Calculated properties

compound & symmetry & system & theory & remark & surface energy [J/m²] \\
\hline
orthorhombic Co$_{2}$Hf$_{3}$Zn$_{3}$ (011) surface & Cmcm & - & r2SCAN & perhaps lowered by a distortion & 1.81 \\
rhombohedral AuS$_{2}$Sc (01$\bar{1}$5) surface & R$\bar{3}$m & - & r²SCAN+rVV10 & - & 0.68 \\
tetragonal GaSb$_{16}$Si$_{7}$Zn$_{8}$ (112) surface & I$\bar{4}$ & - & r2SCAN & - & 0.68 \\
stannite Cu$_{2}$HgSe$_{4}$Sn (110) surface & - & - & r²SCAN+rVV10 & - & 0.53 \\
La8LuSc7O24 & P-1 & (11-1) surface & r2SCAN & - & 1.30 \\
D019 Fe$_{3}$Ga (11$\bar{2}$0) surface & P6$_{3}$/mmc & - & r2SCAN & - & 2.03 \\
triclinic Ge$_{15}$PtSe$_{8}$Te$_{8}$ ($\bar{3}$11) surface & P1 & - & r2SCAN & - & 0.19 \\
NdPd2Si & Pnma & (201) surface & r2SCAN & - & 1.27 \\
hexagonal Al$_{5}$Co$_{2}$ (21$\bar{3}$0) surface & P6$_{3}$/mmc & nonmagnetic calculation & r2SCAN & - & 1.82 \\
orthorhombic BCo$_{2}$Fe (201) surface & Pnma & - & r2SCAN & - & 2.63 \\
LiHf24Si15 & Imm2 & (110) surface & r2SCAN & - & 2.11 \\
orthorhombic B$_{4}$S$_{7}$Sr (101) surface & Pmn2$_{1}$ & - & r2SCAN & may be polar & 0.53 \\